huntite-type LaSc3B4O12, -1% [1-100] uniaxial strain | PBEsol | lattice constant a 9.763 Å | lattice constant c 7.939 Å | density 3.839 g/cm³ | mean distance to the nearest neighbour 1.533 Å | shortest distance from O to its first shell of neighbours 1.374 Å | longest distance from O to its first shell of neighbours 1.384 Å [expt.: LaSc3B4O12 (monoclinic, C2/c): density 3.8 g/cm³ (single crystal, undoped)]
HfTiV2O8 (P2, #3), biaxial ε∥ = -0.8%, (001) plane | PBE | lattice constant a 5.387 Å | lattice constant b 5.399 Å | lattice constant c 5.596 Å | density 5.303 g/cm³ | mean distance to the nearest neighbour 1.924 Å | shortest distance from V to its first shell of neighbours 1.894 Å